Computed values

Crystal & Symmetry & Functional & Theoretical band gap [eV] \\
\hline
Lu2AlNbO7 & Cm & LAK & 4.28 \\